Calculated properties

Q: What does DFT-HSE06 give for a (010)-oriented surface of NiCu₂Al₂ intermetallic (Cm) (7.1 Å thick layer)?
A: The work function is 4.40 eV.

Q: What does DFT-PBEsol give for Ga substituting for Al in Ag3Al (C2/m) (1 in 8)?
A: The substitution energy is 0.25 eV.

Task: estimate the PET-OMat-S (machine-learned potential) result for a neutral Ca vacancy (V_Ca) in calcium zinc silicide CaZn₄Si₃ (P4/mmm) (32-atom supercell, elemental reference states).
Answer: formation energy 2.26 eV

Q: What does MS-PBEl give for BeZn₄Se₃Te₂ (Imm2)?
A: The computed band gap is 1.46 eV.

Q: What does DFT-PBEsol give for a neutral Ta vacancy (V_Ta) in titanium tantalum boride TiTaB₃ (Cmcm) (50-atom supercell, elemental reference states)?
A: The formation energy is 5.04 eV.

Q: What does DFT (LDA) give for a (100)-oriented surface of TaRh₂ intermetallic (Cmmm) (5.8 Å thick layer)?
A: The density of states within about 0.2 eV of the Fermi level is 0.680 states/eV per atom.

Task: estimate the r2SCAN+SOC result for the calcium tantalum nitride CaTaN₂ (R3̄m).
Answer: volume 12.0 Å³/atom

Task: estimate the DFT-HSE06 result for Zn replacing Al (Zn_Al) in Al₂CS (P4̄m2) (1-in-16 replacement).
Answer: computed gap between filled and empty levels 0.000 eV

Task: estimate the DFT-HSE06 result for a (100)-oriented surface of MnFe₃ intermetallic (I4/mmm) (6.9 Å thick layer).
Answer: computed band gap 0.00 eV

Task: estimate the DFT (LDA) result for Al replacing Mo (Al_Mo) in D019 MoCo₃ (25% Al doping).
Answer: density of states within about 0.4 eV of the Fermi level 1.209 states/eV per atom, net spin moment of the cell 0.000 μB and largest spin moment on one atom 0.000 μB

Task: estimate the DFT-PBEsol result for the lanthanum palladium copper arsenide La₂PdCu₃As₄ (P4̄m2).
Answer: density of states within about 0.4 eV of the Fermi level 0.302 states/eV per atom

Task: estimate the HISS result for S replacing Se (S_Se) in cesium copper cadmium selenide CsCuCdSe₂ (Cmme) (1-in-12 replacement).
Answer: computed widest gap near the Fermi level 3.178 eV and computed gap between filled and empty levels 3.178 eV

Q: What does DFT-HSE06 give for a (110)-oriented surface of CaLa₂Ni₄Ga₂ intermetallic (C2/m) (7.6 Å thick layer)?
A: The computed band gap is 0.00 eV.

Q: What does DFT-HSE06 give for a (100) film of Mn2Pt5Zn (about 8 Å thick ({110} on the underlying cubic axes))?
A: The work function is 4.54 eV.

Task: estimate the MACE-MPA-0 (machine-learned potential) result for CrWCN (P3m1).
Answer: lowest optical phonon at the zone centre (negative if imaginary) 133.4 cm⁻¹

Q: What does DFT-HSE06 give for the Ta₄SnC₂P(112̄0) surface (P6̄m2) (6.5 Å thick layer)?
A: The density of states within about 0.2 eV of the Fermi level is 0.324 states/eV per atom.